First-principles data

Task: estimate the r2SCAN+rVV10 result for a surface Hf atom (bonded to 6 O, and to Cl of the adsorbate; 0.8 Å below the adsorbate-free surface's top heavy atom; one of 4 alike) beside reacted NbCl5 (split into Cl4Nb (on Hf and O) and Cl (on Hf)) on bare, unpassivated ($\bar{1}$11) surface of the monoclinic polymorph of HfO$_2$ (surface coverage 0.76 nm⁻²) (remark: other products may be lower).
Answer: shortest bond length Hf-O 2.05 Å, longest bond length Hf-O 2.58 Å and bond length Hf-Cl (to the adsorbate) 2.41 Å